crystal	space group	case	theory	remark	result
ordered In0.1Ga0.1Al0.8As0.4P0.6	Pm, No. 6	+1.5% biaxial strain in the (001) plane, other dimensions held	GLLB-SC	doubtful	m_e* 0.35 m₀
Zr5Au3	P4/mmm, No. 123	-	PBEsol	-	atomic volume 20.2 Å3/atom
Cs2Te3	Cmc21, No. 36	-2% uniaxial strain along [100]	PBEsol	-	directionally averaged hole effective mass (harmonic mean) 0.563 m₀; E_strained − E_unstrained 1.378 meV per atom; σ (uniaxial, tension positive) -0.523 GPa
CS14	R-3m, No. 166	at 1.5 GPa	LDA	-	directionally averaged hole effective mass (harmonic mean) 2.624 m₀
PbHg4S5	P3m1, No. 156	-	PET-OMAD-S (machine-learned potential)	-	lowest zone-centre optic mode frequency (negative when imaginary) -25.90 cm⁻¹
ZrAgSn	P-62m, No. 189	-	PET-MAD-S 1.6 (machine-learned potential)	-	elastic constant C44 41.76 GPa; Poisson's ratio from the Hill-averaged bulk and shear moduli 0.342; longitudinal acoustic velocity (polycrystalline average) 4.106 km/s; aggregate shear-wave velocity V_S 2.011 km/s; θ_D from the mean sound velocity 245.7 K
Rb2Li2ZrSe4	C222	-	HSE06	-	m_e* 1.06 m₀
Sc3O	P63/mcm	-	r2SCAN	-	lowest zone-centre optic mode frequency (negative when imaginary) 163.8 cm⁻¹